First-principles data

Formula & Symmetry & System & Method & Theoretical band gap [eV] \\
\hline
GeSn2Zn3O6 & Pmm2 & at 6 GPa & LDA & 0.00 \\